At the EAM (force field) level, Ti5Cu (Cmmm, no. 65) shows a shear modulus (Hill average) of 35.21 GPa, a Young's modulus (Hill average) of 94.76 GPa, a Poisson's ratio (Hill average) of 0.346, a longitudinal speed of sound in a polycrystal of 5.481 km/s, a transverse speed of sound in a polycrystal of 2.662 km/s and an elastic Debye temperature of 347.2 K. According to PET-OMat-S (machine-learned potential), MnRh6In5 (Cmmm, no. 65) has a shear modulus (Hill average) of 55.08 GPa, a Young's modulus (Hill average) of 147.1 GPa, a Poisson's ratio (Hill average) of 0.336, a longitudinal speed of sound in a polycrystal of 4.614 km/s, a transverse speed of sound in a polycrystal of 2.296 km/s and an elastic Debye temperature of 301.2 K. At the HSE06 hybrid DFT level, ordered Mg0.75Hg0.25Te (P-43m, no. 215) shows a shear modulus (Hill average) of 13.89 GPa, a Young's modulus (Hill average) of 37.14 GPa, an elastic constant C11 of 49.31 GPa, an elastic constant C12 of 32.35 GPa, an elastic constant C44 of 19.33 GPa and a Poisson's ratio (Hill average) of 0.337. According to SevenNet-l3i5 (machine-learned potential), Ta2NbMo5 (I4/mmm, no. 139) has a shear modulus (Hill average) of 49.98 GPa, a Young's modulus (Hill average) of 140.3 GPa, an elastic constant C11 of 309.3 GPa, an elastic constant C12 of 218.4 GPa, an elastic constant C13 of 206.2 GPa and an elastic constant C33 of 312.0 GPa. According to PET-OMat-S (machine-learned potential), Zr5TaRu8Al2 (P2/m, no. 10) has a shear modulus (Hill average) of 88.96 GPa, a Young's modulus (Hill average) of 230.8 GPa, a highest zone-centre vibration of the computed cell of 309.2 cm⁻¹, a Poisson's ratio (Hill average) of 0.297, a longitudinal speed of sound in a polycrystal of 5.692 km/s and a transverse speed of sound in a polycrystal of 3.057 km/s. According to PET-OMat-S (machine-learned potential), Ta3VPd4 (I4mm) has a shear modulus (Hill average) of 48.38 GPa, a Young's modulus (Hill average) of 133.7 GPa, a highest zone-centre vibration of the computed cell of 215.3 cm⁻¹, an energy of mixing from TaPd and VPd in the P4/nmm structure of 12.36 meV/atom, a Poisson's ratio (Hill average) of 0.382 and a longitudinal speed of sound in a polycrystal of 4.399 km/s. At the PET-MAD-S 1.6 (machine-learned potential) level, Hf4AuZnN2 (P-6m2, no. 187) shows a shear modulus (Hill average) of 81.25 GPa, a Young's modulus (Hill average) of 206.0 GPa, an elastic constant C11 of 269.6 GPa, an elastic constant C12 of 79.70 GPa, an elastic constant C13 of 100.3 GPa and an elastic constant C33 of 233.2 GPa. According to HSE06 hybrid DFT, CsHBr2 (I4/mcm, no. 140) has a shear modulus (Hill average) of 4.41 GPa, a Young's modulus (Hill average) of 11.41 GPa, an elastic constant C11 of 15.01 GPa, an elastic constant C12 of 8.54 GPa, an elastic constant C13 of 5.72 GPa and an elastic constant C33 of 13.57 GPa. According to MACE-MPA-0 (machine-learned potential), Au2Cu8Ge (C2/m, no. 12) has a shear modulus (Hill average) of 28.17 GPa, a Young's modulus (Hill average) of 78.07 GPa, a Poisson's ratio (Hill average) of 0.385, a longitudinal speed of sound in a polycrystal of 3.828 km/s, a transverse speed of sound in a polycrystal of 1.653 km/s and an elastic Debye temperature of 229.2 K. According to rev-vdW-DF2, SnO (Pmn21, no. 31) has a shear modulus (Hill average) of 13.61 GPa, a Young's modulus (Hill average) of 33.01 GPa and a Poisson's ratio (Hill average) of 0.213. According to MACE-MPA-0 (machine-learned potential), Cu2HgSnSe2S2 (Fmm2, no. 42) has a shear modulus (Hill average) of 17.94 GPa, a Young's modulus (Hill average) of 48.44 GPa, a highest zone-centre vibration of the computed cell of 283.1 cm⁻¹, an energy of mixing from Cu2HgSnSe4 and Cu2HgSnS4 in the I-42m structure of 3.315 meV/atom, a Poisson's ratio (Hill average) of 0.350 and a longitudinal speed of sound in a polycrystal of 3.644 km/s. At the DFT (PBEsol) level, Pb4SSeTe2 (C2/m) shows a shear modulus (Hill average) of 28.61 GPa, a Young's modulus (Hill average) of 72.14 GPa, a Poisson's ratio (Hill average) of 0.261, a longitudinal speed of sound in a polycrystal of 3.273 km/s and a transverse speed of sound in a polycrystal of 1.862 km/s. According to SevenNet-0 (machine-learned potential), HfZrTiNi4As3P (Pm, no. 6) has a shear modulus (Hill average) of 40.27 GPa, a Young's modulus (Hill average) of 109.8 GPa, a highest zone-centre vibration of the computed cell of 319.5 cm⁻¹, an energy of mixing from HfZrTiNi4As4 and HfZrTiNi4P4 in the Pm structure of -0.313 meV/atom, a Poisson's ratio (Hill average) of 0.363 and a longitudinal speed of sound in a polycrystal of 4.864 km/s. According to MACE-MPA-0 (machine-learned potential), Ag3Cu (R-3m) has a shear modulus (Hill average) of 28.18 GPa, a Young's modulus (Hill average) of 76.54 GPa, an elastic constant C11 of 140.4 GPa, an elastic constant C12 of 71.40 GPa, an elastic constant C13 of 60.35 GPa and an elastic constant C33 of 145.1 GPa. At the PET-OMat-S (machine-learned potential) level, Co2Ru4Ni6Cu3 (C2/m) shows a shear modulus (Hill average) of 94.76 GPa, a Young's modulus (Hill average) of 246.0 GPa, a highest zone-centre vibration of the computed cell of 276.0 cm⁻¹, an energy of mixing from Co2Ni2Cu and Ru2Ni2Cu in the P-3m1 structure of 10.24 meV/atom, a Poisson's ratio (Hill average) of 0.298 and a longitudinal speed of sound in a polycrystal of 5.752 km/s. At the SevenNet-l3i5 (machine-learned potential) level, V8Ga4B3C (R3m, no. 160) shows a shear modulus (Hill average) of 43.52 GPa, a Young's modulus (Hill average) of 118.2 GPa, an elastic constant C11 of 175.1 GPa, an elastic constant C12 of 107.4 GPa, an elastic constant C13 of 116.1 GPa and an elastic constant C33 of 228.8 GPa.